## BaCoNiGe2 (I-4m2)
r2SCAN results
5p-projected electron count per Ba site in the occupied bands: 6.0
band center ε_5p − EF of occupied Ba states: -13.67 eV
3d-projected electron count per Co site in the occupied bands: 7.9
band center ε_3d − EF of occupied Co states: -2.27 eV
3d-projected electron count per Ni site in the occupied bands: 8.9
band center ε_3d − EF of occupied Ni states: -2.13 eV

## Mn5V4Hf (P4/mmm)
r2SCAN results
real part of the relative permittivity at 633 nm: 4.8
imaginary part of the relative permittivity at 633 nm: 18

## Mo3V6Ti (P21/m)
r2SCAN results
average net Bader charge per Ti atom: 0.88 e
average net Bader charge per V atom: 0.28 e
average net Bader charge per Mo atom: -0.86 e

## Sc6Ir5Zn (Immm)
r2SCAN results
interband imaginary permittivity ε″ at 0.5 eV: 59
interband imaginary permittivity ε″ at 0.75 eV: 79
interband imaginary permittivity ε″ at 1 eV: 73
interband imaginary permittivity ε″ at 1.25 eV: 40
interband imaginary permittivity ε″ at 1.5 eV: 25
interband imaginary permittivity ε″ at 2 eV: 11